Calculated properties

FeCr2S4 (Fd-3m); PBEsol; magnetic moment per atom 0.29 Bohr magnetons per atom [experimental value: saturation moment per atom 0.214 μB (spinel)]
La2YLuO6 (P3m1); PBE; atomic volume 15.1 Å3/atom
HgIn (R-3m), +2.4% biaxial strain in the (0001) plane; r2SCAN+SOC (remark: doubtful); energy relative to the unstrained structure 1.533 meV per atom
Cu2HfSc (P4/mmm), +1% uniaxial strain along [100]; PBEsol (remark: without LO-TO splitting); highest phonon wavenumber at q = 0 (without LO–TO splitting) 221 cm^-1